Simulation summary

According to HISS, Fe5Ni [No. 123] (under uniaxial strain of -3% in the [001] direction) (remark: not the ground state) has a density of states within about 0.2 eV of the Fermi level of 0.373 states/eV per atom, a spin polarisation near the Fermi level of -39.60 %, a largest spin moment on one atom of 3.237 μB, an energy relative to the unstrained cell of 6.180 meV/atom and a uniaxial stress, positive in tension of -4.843 GPa.